With r2SCAN+rVV10, we obtain for tetragonal ZrO$_{2}$ in P42/nmc with Ga at 3.12% and Sc at 3.12% of the cation sites and O vacancies at 1.56% of the O sites for charge neutrality (stress-free, Zr$_{30}$GaScO$_{63}$ SQS supercell, one configuration) (remark: not checked against measurements) a mean optical permittivity of 5.05. With r²SCAN, we obtain for an O atom (bonded to 4 Zn; 3.85 Å from the defect) at interstitial H (charge -1; as a hydroxyl; nearest metals In at 2.3 Å, Zn at 2.4 Å, Zn at 2.6 Å, In at 2.7 Å and Zn at 2.7 Å) in indium zinc oxide (amorphous, 1 In per 3 Zn) (remark: not checked against measurements; a learned potential made the glass; it may ionize in a larger cell; metals trap two of the electrons, and in HSE06 such forms are almost never as stable as charge +1; without the cell's charged background, about 0.2 eV higher per unit of positive charge; with the core hole its sign may differ) an initial-state O 1s binding-energy shift (relative to its element's mean in the defect-free film) of 0.12 eV and an initial-state O 1s binding-energy shift (relative to the same atom without the defect) of 0.14 eV. Calculations on the gas-phase reaction GaH2(NHMe) → GaH + MeNH2 with PBE0-D3(BJ) (remark: not checked against measurements) yield a reaction enthalpy at 298 K of 117.8 kJ/mol and a reaction entropy at 298 K and 1 bar of 137 J/(mol K). Calculations on a layer of adsorbed CHC on Si-terminated hexagonal MoSi$_{2}$(10$\bar{1}$1) (cell cross-section 1.07 nm^2) with rev-vdW-DF2 yield a work function (4.7 per nm²) of 4.07 eV, a mean Bader charge per adsorbate (4.7 per nm²) of -2.29 e, a work function (6.6 per nm²) of 3.84 eV and a mean Bader charge per adsorbate (6.6 per nm²) of -2.03 e. Calculations on a rutile TiO$_{2}$ supercell (12 formula units) containing 1 oxygen vacancy and 2 Nd substituting for Ti (lowest in energy of the arrangements tried, relaxed to σ$_{ij}$ = 0, P1 space group, indexed on the ideal rutile cell with a ≤ b) with PBEsol on r2SCAN+rVV10 geometries (remark: this method missed its lab check; the rutile cell is partly reconstructed; the rutile cell can't hold a distortion that may lower it) yield an optical permittivity along a of 6.15, an optical permittivity along b of 6.35 and an optical permittivity along c of 6.43. Calculations on wurtzite AlN with B on 8.33% of the cation sites (stress-free, one quasi-random Al44B4N48 cell, single domain) with r2SCAN+rVV10 (remark: not checked against measurements) yield an elastic constant C11 of 424 GPa, an elastic constant C12 of 144 GPa, an elastic constant C13 of 113 GPa, an elastic constant C33 of 396 GPa and an elastic constant C44 of 128 GPa. With HSE06 ΔSCF, we obtain for an N atom (bonded to 1 Al at 1.91 Å and 3 Ga at 1.95 to 2.11 Å; 3.1 Å from the defect's centre; 6.2 Å into the Al0.25Ga0.75N from the interface at the N face (000-1) of Al0.25Ga0.75N) at an N vacancy (charge -1; 6.1 Å into the Al0.25Ga0.75N from the interface at the N face (000-1) of Al0.25Ga0.75N) in a stack of Al$_{2}$O$_{3}$ on (0001)-oriented Al$_{0.25}$Ga$_{0.75}$N (remark: atoms' shifts narrowly missed their lab check; one small model of the interface; the glass has partly ordered) a core-level N 1s binding-energy shift (relative to the same atom without the defect) of -0.46 eV. Calculations on the gas-phase ion-pair formation e⁻ + HNEtMe → C2H5⁻ + NHMe⁺ (rearranged) + e⁻ (parent molecule: ethylmethylamine) with PBE0-D3(BJ)//ωB97X-D3(BJ) (remark: not checked against measurements) yield a thermochemical threshold energy at 0 K of 9.79 eV. With r2SCAN on r2SCAN+rVV10 geometries, we obtain for a surface O atom (bonded to Si, and to V of the adsorbate; 0.4 Å below the adsorbate-free surface's top heavy atom) beside the adsorbed product of the step O-H* + VO(OiPr)3 → O-VO(OiPr)2* + iPrOH on OH-terminated α-cristobalite SiO$_{2}$(101) bearing 4.9 single Si–OH groups per square nanometer (adsorbed at an areal density of 0.61/nm²) (remark: the product may have lower forms) a Bader charge of O (ground state) of -1.36 e and a Bader charge of O (with the core hole, counting its charge) of -0.81 e. With optB88-vdW//r2SCAN+rVV10, we obtain for the reaction Mo(CO)6 → Mo(CO)5* + CO* at a full inhibitor layer of 1,2,4-triazole (bound by triazole → C2H3N3*; 2.7 per nm²) on bare W(110) (1.48 nm² cell) (remark: not checked against measurements) a reaction energy (from the separated reactants to the adsorbed products) of -1.66 eV. Calculations on the gas-phase reaction AlH2(iPr-amd) → AlH2 + iPr-amd (iPr-amd: N,N'-diisopropylacetamidinate) with optB88-vdW//PBE0-D3(BJ) (remark: not checked against measurements) yield a reaction enthalpy at 298 K of 478.4 kJ/mol. Calculations on gaseous Zn(NHtBu)2 (name: bis(tert-butylamido)zinc) with binary-encounter-Bethe (BEB) theory on Hartree-Fock orbitals with an ωB97M-V threshold (remark: not checked against measurements) yield an electron-impact ionization rate coefficient (Maxwellian electrons, kT = 2 eV) of 7.2e-16 m³/s, an electron-impact ionization rate coefficient (Maxwellian electrons, kT = 3 eV) of 5.3e-15 m³/s, an electron-impact ionization rate coefficient (Maxwellian electrons, kT = 5 eV) of 3.4e-14 m³/s and an electron-impact ionization rate coefficient (Maxwellian electrons, kT = 10 eV) of 1.8e-13 m³/s.